First-principles data

## near-interface Ge dangling bond with two Si and one Ge back-bonds at SiO₂ on strain-relaxed Si₀.₅Ge₀.₅(001), 1.4 Å into the Si0.5Ge0.5 from interface 1, total charge 0, reaction: Ge-Cl + H2O → Ge-OH + HCl
HSE06 + transition-state theory with a kT/h prefactor results
remark: one path at one site in one model; more than one step, with one saddle converged; not checked against measurements
log10 of the zero-point-corrected forward rate per second (at 125 °C): 3.7
log10 of the zero-point-corrected forward rate per second (at 400 °C): 7.7

## silicon dangling bond back-bonded to three silicon atoms near the interface of Al₂O₃ with Si(001), 0.5 Å into the Si from interface 2, the lower (001) face of Si against Al2O3, total charge 0, reaction: Si-H → bare Si + H on a nearby anion
HSE06 + transition-state theory with a kT/h prefactor results
remark: one path at one site in one model; this method missed its lab check
log10 of the zero-point-corrected forward rate per second (at 125 °C): -10.3
log10 of the zero-point-corrected forward rate per second (at 400 °C): -0.6
log10 of the zero-point-corrected reverse rate per second (at 125 °C): 4.3
log10 of the zero-point-corrected reverse rate per second (at 400 °C): 8.1

## a Si dangling bond (backed by two O and one Ge) near the interface of SiO2 on Ge(001), 1.1 Å into the amorphous SiO2 from interface 2, total charge 0, reaction: Si• + H2 → Si-H + H
RPBE + transition-state theory with a kT/h prefactor results
remark: one path at one site in one model; the bonds that change differ from those named; the released atom ends up bonded, not free; an end point may not be fully relaxed; the path dips below its start; the same calculation in HSE06 missed its lab check
log10 of the zero-point-corrected forward rate per second (at 125 °C): -8.2
log10 of the zero-point-corrected forward rate per second (at 400 °C): 0.6

## SiO₂/Si(001) interface, Si dangling bond (backed by three Si, a centre of the Pb family) near the interface, 0.9 Å into the Si from interface 1, total charge 0, reaction: Si-H + HF → Si-F + H2
HISS + transition-state theory with a kT/h prefactor results
remark: one path at one site in one model; not checked against measurements
log10 of the zero-point-corrected forward rate per second (at 125 °C): -6.3
log10 of the zero-point-corrected forward rate per second (at 400 °C): 1.8
log10 of the zero-point-corrected reverse rate per second (at 125 °C): -17.9
log10 of the zero-point-corrected reverse rate per second (at 400 °C): -5.1

## intact Si-O bond near the interface of m-HfO₂(001) on amorphous SiO₂, 0.6 Å into the amorphous SiO2 from interface 2, total charge 0, reaction: Si-O + H2 → Si-H + H-O
HISS + transition-state theory with a kT/h prefactor results
remark: one path at one site in one model; the bonds that change differ from those named; not checked against measurements
log10 of the zero-point-corrected forward rate per second (at 125 °C): -28.6
log10 of the zero-point-corrected forward rate per second (at 400 °C): -11.4
log10 of the zero-point-corrected reverse rate per second (at 125 °C): 1.3
log10 of the zero-point-corrected reverse rate per second (at 400 °C): 6.3

## N vacancy near the interface of pseudomorphic Al₀.₅Ga₀.₅N on GaN(0001), 1.0 Å into the Al0.5Ga0.5N from interface 1, the Ga face, (0001), of GaN against Al0.5Ga0.5N, total charge +2, reaction: H in the N vacancy → the vacancy + H on a nearby anion
HSE06 + transition-state theory with a kT/h prefactor results
remark: one path at one site in one model; not checked against measurements
log10 of the zero-point-corrected forward rate per second (at 125 °C): -16.9
log10 of the zero-point-corrected forward rate per second (at 400 °C): -4.5

## N-Ga2Al dangling bond near the polar Al₀.₂₅Ga₀.₇₅N/SiO₂ interfaces, 0.8 Å into the Al0.25Ga0.75N from interface 2, the N face, (000-1), of Al0.25Ga0.75N against SiO2, total charge 0, reaction: N-H → bare N + H on a nearby anion
r²SCAN + transition-state theory with a kT/h prefactor results
remark: one path at one site in one model; not checked against measurements
log10 of the zero-point-corrected forward rate per second (at 125 °C): -2.7
log10 of the zero-point-corrected forward rate per second (at 400 °C): 3.9

## regular Si–O bond near the SiO₂/Si₀.₇₅Ge₀.₂₅(001) interface, with the Si₀.₇₅Ge₀.₂₅ strained to Si, 0.6 Å into the Si0.75Ge0.25 from interface 1, total charge 0, reaction: Si-O + HF → Si-F + H-O
r²SCAN+rVV10 + transition-state theory with a kT/h prefactor results
remark: one path at one site in one model; not checked against measurements
log10 of the zero-point-corrected forward rate per second (at 125 °C): 0.1
log10 of the zero-point-corrected forward rate per second (at 400 °C): 5.6
log10 of the zero-point-corrected reverse rate per second (at 125 °C): 9.0
log10 of the zero-point-corrected reverse rate per second (at 400 °C): 10.8

## oxygen vacancy near the a-SiO₂/β-Ga₂O₃(-201) interface, 5.1 Å into the amorphous SiO2 from interface 1, total charge 0, reaction: Si-Si + HF → Si-F + H-Si
HISS + transition-state theory with a kT/h prefactor results
remark: one path at one site in one model; an end point may not be fully relaxed; not checked against measurements
log10 of the zero-point-corrected forward rate per second (at 125 °C): -5.2
log10 of the zero-point-corrected forward rate per second (at 400 °C): 2.4
log10 of the zero-point-corrected reverse rate per second (at 125 °C): -27.3
log10 of the zero-point-corrected reverse rate per second (at 400 °C): -10.6

## Ge dangling bond back-bonded to two Ge and one O near the GeO₂/Ge(001) interface, 0.9 Å into the Ge from interface 1, total charge -1, reaction: Ge-H → H in one of that atom's back bonds
HSE06 + transition-state theory with a kT/h prefactor results
remark: one path at one site in one model; a carrier stays in the bands, so the reacting atoms have another charge; not checked against measurements
log10 of the zero-point-corrected forward rate per second (at 125 °C): -4.4
log10 of the zero-point-corrected forward rate per second (at 400 °C): 2.9
log10 of the zero-point-corrected reverse rate per second (at 125 °C): 5.4
log10 of the zero-point-corrected reverse rate per second (at 400 °C): 8.7

## vacant O site near the boundary between non-crystalline Hf₀.₅Zr₀.₅O₂ and non-crystalline SiO₂, 5.6 Å into the amorphous Hf0.5Zr0.5O2 from interface 1, total charge +1, reaction: H in the O vacancy → the vacancy + H on a nearby anion
r²SCAN + transition-state theory with a kT/h prefactor results
remark: one path at one site in one model; an end point may not be fully relaxed; may include a change elsewhere in the stack; a lower spin state wasn't relaxed; not checked against measurements
log10 of the zero-point-corrected forward rate per second (at 125 °C): -18.2
log10 of the zero-point-corrected forward rate per second (at 400 °C): -5.3
log10 of the zero-point-corrected reverse rate per second (at 125 °C): 9.6
log10 of the zero-point-corrected reverse rate per second (at 400 °C): 11.2

## N-Ga2Al dangling bond near the polar Al₀.₂₅Ga₀.₇₅N/Si₃N₄ interfaces, 0.8 Å into the Al0.25Ga0.75N from interface 2, the N face, (000-1), of Al0.25Ga0.75N against Si3N4, total charge 0, reaction: N-H + H′2 → N-H′ + HH′
RPBE + transition-state theory with a kT/h prefactor results
remark: one path at one site in one model; more than one step, with one saddle converged; not checked against measurements
log10 of the zero-point-corrected forward rate per second (at 125 °C): -4.1
log10 of the zero-point-corrected forward rate per second (at 400 °C): 3.1
log10 of the zero-point-corrected reverse rate per second (at 125 °C): -4.1
log10 of the zero-point-corrected reverse rate per second (at 400 °C): 3.1

## C dangling bond on a C adatom above a second-layer C, back-bonded to three Si, near the interface of nitrided SiO₂ with the polar (0001) and (000-1) faces of 4H-SiC, 0.5 Å into the amorphous SiO2 from interface 1, the Si face, (0001), of 4H-SiC against nitrided SiO2, total charge -1, reaction: C-H + H in a bond of the channel → bare C + H2
HISS + transition-state theory with a kT/h prefactor results
remark: one path at one site in one model; the bonds that change differ from those named; a lower spin state wasn't relaxed; the same calculation in HSE06 missed its lab check
log10 of the zero-point-corrected forward rate per second (at 125 °C): -44.0
log10 of the zero-point-corrected forward rate per second (at 400 °C): -20.5
log10 of the zero-point-corrected reverse rate per second (at 125 °C): 2.9
log10 of the zero-point-corrected reverse rate per second (at 400 °C): 7.2

## silicon dangling bond back-bonded to three silicon atoms near the interface of HfSiO₄ with Si(001), 0.5 Å into the Si from interface 2, the lower (001) face of Si against HfSiO4, total charge 0, reaction: Si-H + H2O → Si-OH + H2
HSE06 + transition-state theory with a kT/h prefactor results
remark: one path at one site in one model; an end point may not be fully relaxed; not checked against measurements
log10 of the zero-point-corrected forward rate per second (at 125 °C): -1.2
log10 of the zero-point-corrected forward rate per second (at 400 °C): 4.8
log10 of the zero-point-corrected reverse rate per second (at 125 °C): -8.4
log10 of the zero-point-corrected reverse rate per second (at 400 °C): 0.5

## N_2O≡Si dangling bond near the Si(001)/Si₄O₅N₂ interface, 1.9 Å into the amorphous Si4O5N2 from interface 1, total charge 0, reaction: Si• + H2S → Si-SH + H
r²SCAN+rVV10 + transition-state theory with a kT/h prefactor results
remark: one path at one site in one model; not checked against measurements
log10 of the zero-point-corrected forward rate per second (at 125 °C): 7.8
log10 of the zero-point-corrected forward rate per second (at 400 °C): 10.1

## a Ga dangling bond (backed by three N) near the interface of SiO2 on the polar faces of GaN, 0.7 Å into the GaN from interface 1, the Ga face, (0001), of GaN against SiO2, total charge 0, reaction: among the atoms of Ga-H + HCl, a step that breaks Ga-H and O-H and forms Ga-Cl and H-H
r²SCAN + transition-state theory with a kT/h prefactor results
remark: one path at one site in one model; a more direct path may be much lower; not checked against measurements
log10 of the zero-point-corrected forward rate per second (at 125 °C): 9.0
log10 of the zero-point-corrected forward rate per second (at 400 °C): 10.8
log10 of the zero-point-corrected reverse rate per second (at 125 °C): 6.4
log10 of the zero-point-corrected reverse rate per second (at 400 °C): 9.3